Simulation summary

Nb(110) with 0.8 F/nm² on the terrace, etch step *NbF3 + *F → NbF4(g) (the Nb is an adatom, and takes F from the terrace), 1.23 nm² supercell by rev-vdW-DF2//r2SCAN+rVV10 (remark: not checked against measurements; the open-shell product is less sure) -> reaction energy (to the separated products) 3.32 eV, desorption energy of the gaseous product 2.80 eV, desorption energy of the gaseous product (from its lowest adsorbed form found) 3.43 eV